Simulation summary

DFT-r2SCAN run on Bi2Mg2Ca (P-3m1) finished: r2SCAN high-frequency relative permittivity = 10.80
DFT-r2SCAN run on Ti3SiO (Cmcm) finished: heat of formation = -1.6 eV per atom
DFT-r2SCAN run on MoTi (Cmmm) finished: net spin moment = 0.0 μB/atom
r²SCAN+rVV10 run on Li2BaMg2Si2 (R-3m) finished: theoretical band gap = 0.0 eV